Computed values

Si2CGe in P3m1, No. 156, (11-20) face, 7.1 Å thick film / DFT (LDA) / theoretical band gap: 0.31 eV
GeBi2Te4 in R-3m, No. 166 / vdW-DF-cx / theoretical band gap: 0.57 eV [experimental value: band gap 0.18 eV]
Pt3Pd2Ni3Si4 in Pm, No. 6 / optB86b-vdW / theoretical band gap: 0.00 eV
TaZrN in P31m / DFT-r2SCAN / theoretical band gap: 0.00 eV
thortveitite-type cadmium diarsenate in C2/m, No. 12 / HSE06@PBE / theoretical band gap: 3.13 eV
FeCoPt in Imm2, No. 44, (100) face, 5.3 Å thick film / RPBE / theoretical band gap: 0.00 eV
BiTaS2Se2 in Cm, No. 8 / PBE+D3(BJ) / theoretical band gap: 0.00 eV
ordered InTe0.5Se0.5 in R3m, No. 160, isolated sheet, 2-layer-thick film / r²SCAN+D4 / theoretical band gap: 1.18 eV